With PET-MAD-S 1.6 (machine-learned potential), we obtain for SiGe (P63/mmc) a V/N of 17.7 Å3/atom. With DFT-PBEsol, we obtain for Nb₂MoVO₈ (niobium molybdenum vanadium oxide) (Pm) (+1% uniaxial deformation along [100]) a V/N of 11.0 Å3/atom.